Q: What does r²SCAN give for an In atom (with a share of the trapped electrons; neighbours O at 2.15, 2.19, 2.20 and 2.57 Å; nearest metal In at 2.93 Å; 1.46 Å from the defect) at an O vacancy (charge 0; the missing O was bonded to 2 In and 1 Ga; nearest metals In at 1.5 Å, In at 2.0 Å, Ga at 2.1 Å, Ga at 3.2 Å and Zn at 3.4 Å) in amorphous oxide with a metal composition of In:Ga:Zn = 2:1:2 (remark: a learned potential made the glass)?
A: The excess s-electron population in the atomic sphere over that of the same atom in the absence of the defect is 0.13.

Q: What does DD-r2SCAN give for Mg$_\text{C}$ in diamond (C) (total magnetic moment 1 μB for q = -1 and 0 μB for q = -2) (remark: such values missed their lab check)?
A: The relaxation energy in charge state -1, from the equilibrium geometry of charge state -2 is 0.15 eV, the S (q = -1, from the q = -2 geometry) is 1.6, the effective phonon energy ħΩ in charge state -1, along the -1/-2 configuration coordinate is 95 meV, the relaxation energy in charge state -2, from the equilibrium geometry of charge state -1 is 0.16 eV, the S (q = -2, from the q = -1 geometry) is 1.6 and the effective phonon energy ħΩ in charge state -2, along the -1/-2 configuration coordinate is 102 meV.

Task: estimate the transition-state theory on RPBE with r2SCAN+rVV10's prefactor result for a single P adatom on Cu(110) (remark: the same calculation in r2SCAN+rVV10 missed its lab check on barriers).
Answer: hopping rate per path in the easiest direction at 25 °C 1e+06 s⁻¹, hopping rate per path in the easiest direction at 100 °C 2.2e+07 s⁻¹, hopping rate per path in the easiest direction at 250 °C 7.3e+08 s⁻¹ and hopping rate per path in the easiest direction at 400 °C 5e+09 s⁻¹

Task: estimate the HSE result for N$_\text{O}$-v$_\text{Al}$ in theta-Al$_2$O$_3$ (charge 0, spin 1, on the Al site with 4 O at a mean 1.77 Å and the O site with 3 Al at a mean 1.83 Å, about Cs symmetry, nucleus: O with 4 Al at 1.79 to 2.02 Å, 3.2 Å from the atom with the most spin).
Answer: isotropic ¹⁷O HFCC -5.99 MHz, electron–nuclear dipolar coupling constant T for ¹⁷O (A∥ = A$_{iso}$ + 2T) -1.10 MHz, nuclear quadrupole coupling constant of ¹⁷O 0.81 MHz, quadrupolar asymmetry parameter η$_Q$ 0.33, Voronoi atomic spin population ρ 0.013 electrons and net s-electron spin within the atom's projector augmented-wave sphere 0.001 electrons

Task: estimate the rev-vdW-DF2 result for the H adatom on single-layer 1T-PtS$_2$ (remark: not checked against measurements).
Answer: adatom binding energy relative to the free atom (negative = bound) -1.564 eV

Task: estimate the optB86b-vdW on r2SCAN geometries result for Mg impurity in ScAl [Pm$\bar{3}$m, #221] (chemical-potential range limited by precipitation of the pure elements or by vacancies forming spontaneously, without other compounds as competing phases) (remark: the same calculation in r2SCAN missed its lab check; this route is in doubt).
Answer: equilibrium activation energy Q for diffusion via Sc vacancies in the Sc-rich limit, measured from its lowest-energy site 3.89 eV, equilibrium activation energy for diffusion by the Al vacancy mechanism, relative to its most stable site (Sc-rich limit) 3.12 eV, equilibrium activation energy for diffusion by the Sc vacancy mechanism, relative to its most stable site (Al-rich limit) 1.70 eV and equilibrium activation energy Q for diffusion via Al vacancies in the Al-rich limit, measured from its lowest-energy site 4.73 eV

Q: What does r²SCAN give for Cr on Sn's site in rutile SnO2 [P42/mnm] (net spin 1 μB at charge +1 and 2 μB at charge 0) (remark: the spin is unsure; this method missed its lab check)?
A: The (+/0) donor level above the valence band is 0.22 eV and the (+/0) donor level below the conduction band is 1.56 eV.

Task: estimate the transition-state theory on HSE06-D3(BJ)//r2SCAN+rVV10 result for the reaction Si-H* + P(NMe2)3 → Si-P(NMe2)2* + HNMe2 (ligand exchange on a hydrogen-ended surface) on hydrogen-passivated Si(100)-2×1 surface with one H bonded to each dimer Si atom (simulation cell of area 1.18 nm²) (remark: not checked against measurements).
Answer: base-10 log of the elementary-step rate constant, in s⁻¹, from the adsorbed initial state at 100 °C -4.3, base-10 log of the elementary-step rate constant, in s⁻¹, from the adsorbed initial state at 200 °C -0.6, base-10 log of the elementary-step rate constant, in s⁻¹, from the adsorbed initial state at 300 °C 1.8 and base-10 log of the elementary-step rate constant, in s⁻¹, from the adsorbed initial state at 400 °C 3.4

Task: estimate the r2SCAN with half a core hole result for an O atom (of a hydroxyl; neighbours In at 2.14 Å (which has 5 O), In at 2.17 Å (6 O); H at 0.966 Å; 0.97 Å from the defect) at interstitial H (charge +1; as a hydroxyl; nearest metals In at 2.8 Å, Zn at 2.8 Å, In at 2.9 Å, Ga at 3.4 Å and In at 3.7 Å) in amorphous In-Ga-Zn oxide (In:Ga:Zn = 10:1:1) (1 eV broadening, energy scale calibrated to ZnO's measured peak) (remark: such values missed their lab check; a learned potential made the glass; includes a lasting rearrangement of the glass).
Answer: O K-edge onset energy (σ = 0.25 Mb) 533.33 eV, spectral centroid E$_c$ of the oxygen K-edge absorption in the range 528 to 548 eV 539.67 eV, energy position of peak 1 of 4 in the O K-edge X-ray absorption near-edge structure 535.8 eV, photon energy of O K-edge absorption peak 2 of 4 537.6 eV, O K-edge XAS peak energy E$_{peak}$ (3rd of 4) 539.4 eV and energy position of peak 4 of 4 in the O K-edge X-ray absorption near-edge structure 543.6 eV

Task: estimate the r2SCAN ΔSCF on r2SCAN+rVV10 geometries result for a surface O atom (bonded to 2 Y, and to Si of the adsorbate; 0.2 Å above the adsorbate-free surface's top heavy atom) beside the adsorbed product of the step O-H* + SiH3(NiPr2) → O-SiH3* + HNiPr2 on hydroxylated bixbyite Y2O3(111), with 3.1 bridging OH per nm² (coverage 0.52 per nm²) (remark: its lab check passed, but had no case like this; the product may have lower forms).
Answer: O 1s binding energy (referenced to the vacuum level of the adsorbate-free surface, calibrated to one measured line) 534.88 eV, O 1s BE shift from the substrate signal 1.98 eV, initial-state O 1s chemical shift referenced to the substrate signal 1.09 eV and final-state term of ΔE$_B$(O 1s) relative to the substrate peak 0.89 eV

Task: estimate the transition-state theory on r2SCAN+rVV10 result for one adsorbed Mg atom at an A-type step (square, {100}-like step face) on Mg(0001) (remark: this method missed its lab check on barriers; only a scale, as the barrier is under 3 kT).
Answer: single-path rate of adatom descent at the step via the hopping mechanism at 400 °C 2.6e+11 s⁻¹

Task: estimate the r²SCAN result for As-vacancy defect near the interface between HfO$_2$ and GaAs(110) (3.1 Å into the GaAs from interface 1, the upper (110) face of GaAs against HfO2, at a site bonded to 4 Ga, Fermi level at the VBM of GaAs, against grey As) (remark: one site in one model; the defect moves or rebonds away from this site; not checked against measurements).
Answer: defect formation energy E$_f$ for q = +1 1.94 eV, defect formation energy E$_f$ for q = 0 2.46 eV, defect formation energy E$_f$ for q = -1 2.64 eV and defect formation energy E$_f$ for q = -2 3.74 eV

Task: estimate the ωB97X-D3(BJ) result for the product complex (PC) for WH(O)F$_3$ + H$_2$ → WH$_2$(O)F$_2$ + HF (protolysis, gas phase) (multiplicity: singlet).
Answer: entropy relative to the separated reactants at 298 K and 1 bar -89.9 J/(mol K) and Hirshfeld partial charge summed over the first reactant's atoms -0.17 e

Task: estimate the r2SCAN+rVV10//rev-vdW-DF2 result for TiI4 adsorbed on Al-terminated γ-TiAl(110) precovered with 8.8 CH3 per nm² (1.37 nm² cell) (remark: the same calculation in rev-vdW-DF2 missed its lab check on clean surfaces; the surface itself rearranges; the energy of spin polarization is rev-vdW-DF2's; the layer rearranges into a lower form than its reference; the layer has a lower arrangement that the search missed; the search may have missed a lower arrangement of the layer; may include a further rebuilding of the surface; the layer is metastable; the slab's lower magnetic state isn't used).
Answer: E$_{ad}$ (negative = bound) -0.75 eV

Task: estimate the r2SCAN ΔSCF on r2SCAN+rVV10 geometries result for a C atom (in CF; bonded to F, and to O and Hf of the surface) of reacted CF2 (split into CF (on Hf and O) and F (on Hf)) on clean ($\bar{1}$11) face of HfO$_2$ in the monoclinic phase (surface coverage 0.76 nm⁻²) (remark: not checked against measurements; other products may be lower).
Answer: initial-state contribution to the C 1s core-level shift relative to C bonded to 2 F in gas-phase CF$_2$ -1.41 eV

Q: What does HISS give for interstitial H in amorphous In-Ga-Zn oxide (In:Ga:Zn = 1:4:1) (174-atom sample no. 2, Fermi level at the conduction band minimum, against ½H2) (remark: a learned potential made the glass; not checked against measurements)?
A: The E$_f$ at the most stable site (q = +1) is -0.31 eV.